DFT results

| Compound | Space group | Functional | Bulk modulus [GPa] |
|---|---|---|---|
| BaGe7As10P2 | P-1 | SevenNet-l3i5 (machine-learned potential) | 27 |
| Mg4La2PdPt | Amm2 | SevenNet-l3i5 (machine-learned potential) | 55 |